The reaction GeH4 → GeH3* + H* (dissociative adsorption) on Mo(110) clean surface (surface cell area 1.12 nm²) was studied in RPBE//r2SCAN+rVV10 (remark: not checked against measurements; other bonds change too), where its reaction energy with the separated reactants as the zero of energy, to the product equals -3.34 eV.
Within r2SCAN+rVV10, the reaction O-H* + O-Mo(NtBu)2(NMe2)* → (O)2Mo(NtBu)2* + HNMe2 (later ligand exchange; following O-H* + Mo(NtBu)2(NMe2)2 → O-Mo(NtBu)2(NMe2)* + HNMe2; the grafted Mo is bonded to one O of the surface) on amorphous SiO₂ with a surface OH concentration of 4.1 per nm² (surface cell area 1.45 nm²) (remark: one patch of a glass that a learned potential made) is found to have a R(H-N) in the transition-state geometry, new bond of 1.11 Å, a R(Mo-O) in the transition-state geometry, new bond of 3.03 Å, a transition-state interatomic distance of the O–H bond broken in the reaction of 1.43 Å, a transition-state interatomic distance of the Mo–N bond broken in the reaction of 2.13 Å and a lower bound on the magnitude of the imaginary frequency at the transition state of 62 cm-1.
Within RPBE//r2SCAN+rVV10, a MoS₂ nanosheet one layer thick, carrying 1.4 F adatoms per square nanometre (surface unit cell of 1.40 nm²) is found to have a ΔV_vac relative to the unmodified surface, referenced to the bulk-like potential in the slab interior of 0.21 eV.
The etch step (*Si)2(*SiH)GeH + HF(g) → (*Si)2GeHF + *SiH2 (HF breaking the Ge-Si dimer bond) on Si₀.₅Ge₀.₅(100)-(2×1) with its dimer atoms each bearing one H (starting geometry around one Ge atom: Ge-H bond of 1.54 Å, Ge-Si bonds of 2.40, 2.41 and 2.44 Å, in a cell of 1.22 nm²) was studied in RPBE//r2SCAN+rVV10 (remark: not checked against measurements; one random arrangement of the alloy), where its E_ads before reaction (negative = bound) equals 0.04 eV and its reaction energy with the separated reactants as the zero of energy equals -0.04 eV.
Within DD-r2SCAN, Au on Si's site in β-Si3N4 (space group P63/m) (net spin 0 μB at charge -1 and 1 μB at charge -2, in a metastable form at charge -2) (remark: the spin is unsure) is found to have a configuration-coordinate difference ΔQ between the q = -1 and q = -2 equilibrium geometries of 6.86 amu^½ Å and a maximum ionic displacement between the -1 and -2 charge states of 0.52 Å.
Within HSE06 on r2SCAN geometries, an O atom (neighbours Ga at 1.82 Å (which has 3 O), Zn at 1.92 Å (4 O), Ga at 1.95 Å (5 O); 2.71 Å from the defect) at interstitial H (charge -1; as H on metal; nearest metals Ga at 1.6 Å, Zn at 1.8 Å, Ga at 3.0 Å, Zn at 3.2 Å and Ga at 3.3 Å) in amorphous InGaZnO4 of low density (5.24 g/cm³) (remark: such values missed their lab check; a learned potential made the glass; usually not the lowest form at this charge) is found to have a NQCC C_Q for ¹⁷O of 5.67 MHz and a quadrupolar asymmetry parameter η_Q of 0.54.
Within transition-state theory on rev-vdW-DF2//r2SCAN+rVV10, the reaction [S]* + Mo(NtBu)2(NMe2)2 → NMe2* + [S]Mo(NtBu)2(NMe2)* (Mo(NtBu)2(NMe2)2 = bis(tert-butylimido)bis(dimethylamido)molybdenum) at a full inhibitor layer of butanethiol (bound by BuSH → C4H9* + S* + ½ H2; 2.7 per nm²) on clean W(110) surface (lateral cell area 1.48 nm², under 10 Pa of gas) (remark: not checked against measurements; an unconfirmed saddle; the product can fall back, so it assumes a further step that takes 1 s; the separated products may be too high; with estimated vibrations) is found to have a common logarithm of the net per-site reaction rate in s⁻¹ at 150 °C, competition from other reactions ignored of -26.4, a common logarithm of the net per-site reaction rate in s⁻¹ at 250 °C, competition from other reactions ignored of -25.1 and a common logarithm of the net per-site reaction rate in s⁻¹ at 350 °C, competition from other reactions ignored of -24.2.
Randomly distributed substitutional H on C sites in titanium(IV) carbide (space group Fm3̄m, no. 225) (5.8 defects per 100 lattice sites, i.e. 12% of the C sublattice) was studied in DFT (PBEsol), where its DOS at E_F equals 0.25 states/(eV atom).
gaseous AsCl2(SH)⁻ (doublet, anion of: dichloro(sulfanyl)arsine) was studied in ωB97X-D3(BJ), where its Hirshfeld charge of the arsenic atom equals 0.08 e, its lowest Cl Hirshfeld atomic charge equals -0.49 e, its most positive stockholder (Hirshfeld) charge of any Cl atom equals -0.42 e, its sum of Hirshfeld atomic charges over the SH fragment equals -0.16 e, its net Hirshfeld spin population at the As site equals 0.77 and its minimum Hirshfeld spin population on any Cl atom equals 0.04.
Within LAK on r2SCAN geometries, an O atom (bonded to 3 Ga at 1.84 to 1.90 Å) in amorphous Ga-Zn-O with Ga:Zn = 5:1 (undefected host, quenched structure no. 2) (remark: such values missed their lab check; a learned potential made the glass) is found to have a NQCC C_Q for ¹⁷O of 4.21 MHz.
Within optB88-vdW//rev-vdW-DF2, the reaction OOH* → O2* + H* on Cu(111) (remark: not checked against measurements) is found to have a ΔE of reaction with adsorbates at infinite separation of 0.51 eV.
Within rev-vdW-DF2 on r2SCAN+rVV10 geometries, one Xe atom in a-SiCN:H with 21 at.% H (modeled as Si₄₆N₃₂C₂₆H₂₈) (one cell's bottleneck, ring composition 9 Si, 4 C, 5 N, center 1.3 Å from the nearest unperturbed host atom, shortest guest–host distance 2.36 Å (Xe–H)) (remark: not checked against measurements; the glass is a bond-switching model) is found to have a bottleneck energy of the easiest permeation path through the glass, relative to the permeant in vacuum of 4.77 eV and a migration energy E_m (deepest site to the peak of the lowest-barrier path across the glass) of 3.77 eV.